Calculated properties

compound; system; functional; mean length of the Si-Si bonds anchoring it to the surface, before the kick [angstrom]; average length of the Si-H bonds within the group before the kick [angstrom]; net charge of the group from Bader analysis before the impulse [e]
initially clean Si(100)-p(2×2) (asymmetric dimers) with 5.1 HBr/nm² added; recoil ejection of SiH2 from the surface, whole SiH₂ group kicked along the outward surface normal, 2 Si–Si bonds to the surface, group's Si atom 2.05 Å below the topmost atom, 1.18 nm² cell, 0 K; r²SCAN; 2.34; 1.48; 0.17